Task: estimate the r2SCAN result for Ca6IrAu2 (space group P2_1/c).
Answer: (ρλ)_max (worst transport axis) 57.1 ×10⁻¹⁶ Ω m²

Q: What does r2SCAN give for Tl2AgF6 (space group P4_2/mnm)?
A: The reflectance trough wavelength is 400 nm and the reflectance at the local minimum of the reflection spectrum is 1 %.

Q: What does r2SCAN give for InNbO4 (space group Pnc2)?
A: The elastic constant C44 is 60.4 GPa, the elastic constant C55 is 56.6 GPa and the elastic constant C66 is 92.0 GPa.

Task: estimate the r²SCAN+rVV10 result for Rb6MnSe4 (space group P6_3mc).
Answer: avg. Bader charge (Rb) 0.77 e, avg. Bader charge (Mn) 1.05 e and avg. Bader charge (Se) -1.41 e

Task: estimate the HSE06 result for FrY3F10 (space group Fm-3m).
Answer: computed electronic band gap 9.14 eV

Q: What does r2SCAN give for Fe4Ir3Pd (space group Pmmm)?
A: The avg. Bader charge (Fe) is 0.76 e, the avg. Bader charge (Ir) is -0.83 e and the avg. Bader charge (Pd) is -0.55 e.

Task: estimate the r2SCAN result for PdAu2In3 (space group Cmmm).
Answer: NN Pd–In separation 2.74 Å and NN Au–In separation 2.83 Å

Task: estimate the r²SCAN shifted to the HSE06 gap result for Na2PtF6 (space group P321).
Answer: real part of the refractive index at 589 nm with the electric field perpendicular to c 1.54 and index of refraction for c-polarized light (589 nm) 1.52
When it is measured, the refractive index is 1.448 (single crystal, least principal value).

Task: estimate the r2SCAN result for Mg6ZrO8 (space group Fm-3m).
Answer: electron effective mass m* 0.39 m₀

Q: What does r2SCAN give for V3NiIr2 (space group Cmmm)?
A: The imaginary part of the interband dielectric function at 0.5 eV is 98, the imaginary part of the interband dielectric function at 0.75 eV is 62, the imaginary part of the interband dielectric function at 1 eV is 38, the imaginary part of the interband dielectric function at 1.25 eV is 30, the imaginary part of the interband dielectric function at 1.5 eV is 32 and the imaginary part of the interband dielectric function at 2 eV is 41.

Q: What does r2SCAN give for Sr3BO5 (space group I4/mcm)?
A: The (ρλ)_max (worst transport axis) is 63.9 ×10⁻¹⁶ Ω m² and the transport spin polarization is -100 %.

Q: What does HSE06 give for HgTiVI6 (space group P312)?
A: The computed electronic band gap is 0.56 eV.

Q: What does r2SCAN give for ordered NbW0.8Mo0.2 (space group P4/mmm)?
A: The reflectance at a wavelength of 450 nm is 54 %, the reflectance at a wavelength of 550 nm is 53 %, the reflectance at a wavelength of 633 nm is 58 % and the reflectance at a wavelength of 650 nm is 60 %.

Task: estimate the r2SCAN result for HfIrZn11 (space group C2/m).
Answer: computed electronic band gap 0.00 eV

Q: What does r²SCAN+rVV10 shifted to the HSE06 gap give for Cs3NdHo2Se6 (space group C2/m)?
A: The refractive index at 589 nm normal to the ab plane is 2.36, the refractive index for 589 nm light polarised parallel to the b-axis is 2.47 and the refractive index along the a axis at 589 nm is 2.47.

Q: What does r2SCAN give for SrNiGa (space group C2/m)?
A: The principal component of the electric field gradient at the strontium site is 4.25 ×10²¹ V/m², the asymmetry parameter of the electric field gradient at Sr is 0.51, the Sr quadrupolar coupling constant CQ (absolute value) is 31.4 MHz, the highest pure quadrupole resonance frequency of strontium is 5.11 MHz, the principal component of the electric field gradient at the nickel site is -0.85 ×10²¹ V/m² and the asymmetry parameter of the electric field gradient at Ni is 0.28.

Q: What does r²SCAN+U+rVV10 give for Na2MoBr6 (space group R-3)?
A: The magnetization M is 0.22 Bohr magnetons per atom.

Q: What does r²SCAN+rVV10 give for BaSrHgSb2 (space group Cmc2_1)?
A: The elastic constant C11 is 83.4 GPa, the elastic constant C12 is 32.7 GPa, the elastic constant C13 is 22.4 GPa, the elastic constant C22 is 60.8 GPa, the elastic constant C23 is 21.9 GPa and the elastic constant C33 is 39.2 GPa.

Q: What does r²SCAN+rVV10 give for YBr2F (space group P6_3/mmc)?
A: The VB1–VB2 splitting is 0.05 eV.

Q: What does r2SCAN give for La3Ge4 (space group Immm)?
A: The Ge 4p PDOS per atom integrated over occupied states is 2.7 and the occupied Ge 4p band centre relative to EF is -2.86 eV.

Q: What does r²SCAN+U give for LuMoO4 (space group C2/c)?
A: The pressure coefficient of the band gap dE_g/dP is -6.7 meV/GPa, the computed derivative of the band gap with respect to ln V is 1.15 eV, the computed direct-gap volume deformation potential aV is 1.26 eV, the d ln M/d ln V is 0.18 and the incompressibility K is 173 GPa.

Task: estimate the r2SCAN result for Sr2CaZn3Sn4 (space group P-4m2).
Answer: reflectance trough wavelength 560 nm and reflectance at the local minimum of the reflection spectrum 49 %

Q: What does r²SCAN+rVV10 give for Y6ScSe8 (space group Fm-3m)?
A: The g(EF) is 0.40 per eV per atom.

Task: estimate the r²SCAN+rVV10 result for Sr4Pd2Bi5 (space group P2/m).
Answer: imaginary part of the interband dielectric function at 3 eV 11 and imaginary part of the interband dielectric function at 5 eV 5.6